Q: What does harmonic transition-state theory on rev-vdW-DF2 give for the HI* to H* + I* step over Si-terminated NbSi2(10-12) pre-covered by F at 7.8 per nm² (slab area 1.53 × 10⁻¹⁴ cm² per cell) (remark: this method missed its lab check on clean surfaces' barriers; the layer has a lower arrangement that the search missed; the barrier may be too high, as the path starts above the reactants' lowest state; the surface itself rearranges; counts from the reactant's rearranged layer; the top may be too high, as its layer is in a higher form than the reactant's; any barrier to entering the layer is left out)?
A: The decadic logarithm of the reactive sticking coefficient at 300 °C in the absence of blocking by the layer is -4.2.

Q: What does r²SCAN with semicore states give for a Ga atom (bonded to 5 O at 1.82 to 2.28 Å) in amorphous gallium zinc oxide with an atomic Ga:Zn ratio of 1:1 (pristine, quenched model 3) (remark: such values missed their lab check; a learned potential made the glass)?
A: The C_Q (e²qQ/h) of ⁷¹Ga is -32.3 MHz.

Task: estimate the ωB97M-V/C-PCM//B3LYP-D4 result for aqueous acid attack by H3O⁺ on cluster-modeled low-k organosilicate (Si(CH3)(OH)2-CH3) with hydrolytic Si-C bond rupture (3 additional explicit water molecules, 1 M etchant, dissociative pathway) (remark: this method missed its lab check; probably too high, as the hydronium must stay beside the bond).
Answer: maximum Gibbs energy rise from the reactants or any minimum to a later transition state at 25 °C 158.2 kJ/mol and log10 of the Eyring rate constant per bond (s⁻¹) at 25 °C and 1 M etchant -14.9

Q: What does BEEF-vdW on rev-vdW-DF2 geometries give for an ordered monolayer of the carboxylic acid C8H8O2 (R-COOH → RCOO* + H*, R = benzyl, H* on a surface anion) on uncoated AlN(10-10) substrate (areal density 2.59 nm⁻², 2-molecule supercell) (remark: not checked against measurements)?
A: The reaction energy per molecule relative to the uncoated surface and gas-phase molecules (negative = favorable) is -4.59 eV.

Q: What does HSE06 ΔSCF on r²SCAN+rVV10 geometries give for an O atom (in C4H8O; bonded to C, and to Ti of the surface; accepting an H bond from O) of reacted butanal (turned into C4H9O2 (with OH from the slab, on Ti)) on hydroxylated (001) face of anatase-phase TiO2 bearing 4.7 terminal OH groups per square nanometer (adsorbed at a surface density of 0.78 × 10¹⁴ per cm²) (remark: the real surface's full reconstruction is left out; other products may be lower)?
A: The O 1s binding energy (referenced to the vacuum level of the adsorbate-free surface, calibrated to one measured line) is 536.85 eV and the oxygen 1s core-electron binding energy shift (ΔCEBE) from the same level in the substrate is 1.09 eV.

Q: What does RPBE on rescaled r²SCAN geometries give for a freestanding (11-20) thin film (t = 0.21 nm) of trigonal Al3Pd2 [P-3m1, trigonal] (1-atomic-layer slab, [0001] transport direction, 300 K) (remark: not checked against measurements)?
A: The ballistic conductance per width G/W at -0.2 eV relative to the Fermi level is 3.12 G₀/nm, the ballistic conductance per width G/W at -0.1 eV relative to the Fermi level is 3.38 G₀/nm, the ballistic conductance per width G/W at +0.1 eV relative to the Fermi level is 3.79 G₀/nm and the ballistic conductance per width G/W at +0.2 eV relative to the Fermi level is 3.46 G₀/nm.

Task: estimate the ωB97X-D3(BJ) result for the transition state of the gas-phase abstraction WH2Cp2 + CF3 → WHCp2 + CHF3 (doublet path).
Answer: modulus of the imaginary frequency ω‡ 52 1/cm, net charge of the first reactant fragment from Hirshfeld population analysis 0.05 e and sum of atomic spin populations over the first reactant 0.15

Q: What does LAK on r²SCAN geometries give for GaP (F-43m) with 6.25% of the Ga atoms replaced by Si (1.5×10²¹ cm⁻³) (without spin-orbit coupling, periodic arrangement of neutral dopant atoms, undoped bulk r2SCAN cell dimensions) (remark: the same calculation in HSE06 missed its lab check; the sampled k-points may miss some valleys)?
A: The E_F − E_VBM is 2.469 eV, the optical effective mass of electrons m*_opt is 0.439 m0 and the Drude plasma frequency is 2.20 eV.

Q: What does r²SCAN+rVV10 give for cluster of 2 Zn atoms on Mo(110) (unreacted with the surface) (remark: this method missed its lab check)?
A: The relative energy of the upright or heaped isomer with respect to the flat-lying isomer is 1.49 eV.

Task: estimate the r²SCAN + T-matrix and Boltzmann transport result for an aluminum interstitial defect (Al(i)) in zinc-blende boron monophosphide (defect charge +2, spin moment 1 μ_B, phonon-electron scattering not included) (remark: this method missed its lab check on dopants that give free carriers; leaves out scattering by the defect's spin or reorientation; the force constants are rough; sensitive to a small gap between the defect's levels).
Answer: κ_ph (T = 300 K, n_def = 1 × 10¹⁷ cm⁻³) 472 W/(m·K), lattice thermal conductivity κ_L (300 K, 1e18 defects/cm³) 462 W/(m·K), lattice heat conductivity for 1 × 10¹⁹ defects per cubic centimeter at 300 K 394 W/(m·K), phonon thermal conductivity at 300 K and a defect density of 1 × 10²⁰ cm⁻³ 220 W/(m·K) and phonon thermal conductivity at 300 K and a defect density of 1 × 10²¹ cm⁻³ 89.8 W/(m·K)

Q: What does RPBE on r²SCAN+rVV10 geometries give for a shorted MIM capacitor with a wurtzite Al0.67Sc0.33N(0001) dielectric and Ni(111) electrodes (MFM stack with abrupt interfaces, single-domain FE of 8 cation layers, lower-fraction cation in ordered zigzag chains, FCC nickel strained to the FE lattice) (remark: the same calculation in HSE06 missed its lab check)?
A: The n-type SBH (polarization away from the interface) is 1.38 eV, the conduction-band offset from the electrode Fermi level (P toward the interface) is 1.48 eV, the hole injection barrier at the electrode from which the polarization points away is 1.58 eV and the E_F − E_V at the interface that the polarisation points towards is 1.47 eV.

Q: What does r2SCAN meta-GGA give for the silicon–vacancy complex (Si(Al)–Va(As)) in zinc-blende aluminium arsenide (ground-state structure at each charge state q) (remark: not checked against measurements)?
A: The V_rel (q = 0) is -22.4 Å3, the dE_f/dε for biaxial strain in the (001) plane, tension positive, q = 0 is 111 meV/%, the dE_f/dε for uniaxial stress ∥ [110] (ε > 0 in tension, q = 0, min. over orientations) is -4 meV/% and the strain derivative of the defect formation energy for uniaxial stress along [110] (tensile strain positive), charge state 0, maximum over defect orientations is 114 meV/%.

Task: estimate the GGA-PBEsol result for interstitial He in rutile SnO2 [P42/mnm] (in the lowest form on its migration path) (remark: not checked against measurements).
Answer: V_rel (q = 0) 2.4 Å3

Task: estimate the B3LYP-D4/C-PCM result for the aqueous cleavage of the Si-O bond of Si(OH)2-O in the ring Si(OH)2O(SiH2O)3 (a cluster model of SiO2) by HF with HCl (associative mechanism, 3 additional explicit waters, preformed etchant complex at 1 mol/L) (remark: this method missed its lab check).
Answer: ΔG at 25 °C from the lower to the upper of the two points defining the ωB97M-V barrier 62.8 kJ/mol

Task: estimate the transition-state theory on ωB97M-V//r²SCAN+rVV10 result for the reaction GeH4(g) + H* → GeH3* + H2(g) (exchange with a surface group; the molecule's Ge atom gives one of its own H atoms to the leaving group, and takes the surface's) at a surface Sn atom next to Ge on H/Ge(001)-(2×1) (slab model with a 2.56 nm² lateral cell) (remark: not checked against measurements).
Answer: log10 r (r in s⁻¹ per free site), from the gas phase at 1 Torr and 300 °C -12.6, log10 r (r in s⁻¹ per free site), from the gas phase at 1 Torr and 400 °C -10.0, log10 r (r in s⁻¹ per free site), from the gas phase at 1 Torr and 500 °C -8.0, log10 of the rate constant in s⁻¹ from the adsorbed state at 300 °C -5.6, log10 of the rate constant in s⁻¹ from the adsorbed state at 400 °C -2.7 and log10 of the rate constant in s⁻¹ from the adsorbed state at 500 °C -0.6

Task: estimate the LAK ΔSCF on r²SCAN geometries result for a Ga atom (with a share of the trapped electrons; neighbours O at 1.87, 1.91, 1.96 and 1.99 Å; nearest metal Ga at 2.64 Å; 1.67 Å from the defect) at an O vacancy (charge 0; the missing O was bonded to 3 Ga; nearest metals Ga at 1.7 Å, Ga at 1.7 Å, Ga at 2.1 Å, Ga at 3.1 Å and Ga at 3.2 Å) in amorphous Ga2O3 (remark: not checked against measurements; a learned potential made the glass).
Answer: Ga 2p XPS binding energy shift vs. the mean over Ga atoms in the defect-free film -0.91 eV